DFT results

* C15H10O2 in P-1, #2: HSE06+D3 longest distance from C to its first shell of neighbours 1.482 Å
* Ti2YLiO6 in R3, #146: r2SCAN (remark: doubtful) electron effective mass 2.62 electron masses
* CSe2 in P42/mnm: r²SCAN+rVV10 lowest optical phonon at the zone centre (negative if imaginary) 33.97 cm⁻¹
* Al4NiCuRu2 in P4mm, #99: HISS+SOC calculated band gap 0.00 eV
* C28H10F8Se4 in P21/c, #14, keeping the C28H10F8S4 lattice: r²SCAN+D3(BJ)+SOC (remark: doubtful) electron effective mass 3.51 electron masses
* VZr2Ge6 in C222, #21: PBEsol elastic Debye temperature 459.9 K
* In2Mg3O6 in R3m, #160: r2SCAN (remark: doubtful) hole mass (harmonic mean over directions) 2.525 m_e
* Ir2RuTi in P4/mmm, #123: SCAN density of states within about 0.2 eV of the Fermi level 0.907 states/eV per atom, mean Fermi velocity 4.508 10⁵ m/s
* Zn3Be3S4Te2 in P3m1, #156: PBEsol volume 19.3 Å³ per atom
* MnFe2 in P-3m1, #164: TM volume 10.9 Å³ per atom
* Ga2CuTi in Cmcm, #63: HSE12 density of states within about 0.2 eV of the Fermi level 0.340 states/eV per atom
* MnZnSi in P4/nmm, #129: SevenNet-0 (machine-learned potential) (remark: not the ground state) elastic constant C44 9.28 GPa, Poisson's ratio (Hill average) 0.404, longitudinal speed of sound in a polycrystal 4.535 km/s, transverse speed of sound in a polycrystal 1.819 km/s, elastic Debye temperature 255.4 K
* GaSr2Te4 in P21/m, #11: GAM density of states within about 0.4 eV of the Fermi level 0.090 states/eV per atom
* SnNiAg2 in P3m1, #156: r2SCAN density of states within about 0.2 eV of the Fermi level 0.363 states/eV per atom
* C22H12N2O2S in P-1, at 4 GPa: HSE06+D3(BJ) calculated smallest direct gap 1.123 eV
* delafossite ScCuO2 in R-3m, +3% biaxial strain in the (0001) plane: TPSS energy relative to the unstrained cell 14.54 meV/atom, mean in-plane stress, positive in tension 6.081 GPa
* IrFe3N in Pm-3m, #221: PET-OMat-S (machine-learned potential) formation energy -0.03 eV per atom
* Al4Pd5Y in P4/mmm, #123, under uniaxial strain of +1.5% in the [100] direction: HSE06 calculated band gap 0.00 eV
* MnSbS2Br in C2/m, #12, (001) biaxial strain, ε = -2%: r2SCAN magnetic moment 1.00 μB per atom
* AuMo4GeC2 in P-6m2, #187, under uniaxial strain of -1.6% in the [11-20] direction: PET-OMAD-S (machine-learned potential) energy relative to the unstrained cell 2.324 meV/atom, uniaxial stress, positive in tension -3.370 GPa
* HgPb4S5 in R-3m, #166: MACE-MPA-0 (machine-learned potential) formation energy -0.42 eV per atom
* BiHgP in R3m, #160: HISS+SOC (remark: doubtful: it relaxed to a cell whose proportions differ from the given one's by over 8%) volume 30.5 Å³ per atom
* Ga3InBP5 in R3m, #160, (11-20) in-plane biaxial strain of -2.25%, no out-of-plane cell relaxation: r2SCAN energy relative to the unstrained cell 14.97 meV/atom, mean in-plane stress, positive in tension -5.654 GPa
* Pt2S2SeTe in Cm, #8: r²SCAN+rVV10 density of states within about 0.2 eV of the Fermi level 0.186 states/eV per atom